{"compound": "SOCl2 adsorption complex on clean Ir(111)", "system": "coverage 0.98 per nm², reacted: split into SO (on Ir) and 2 × Cl (on Ir), 2 S-Cl bonds opened", "method": "r2SCAN+rVV10", "shortest bond from adsorbate Cl to surface Ir [Å]": 2.46, "shortest bond from adsorbate S to surface Ir [Å]": 2.28, "shortest bond from adsorbate O to surface Ir [Å]": 2.08}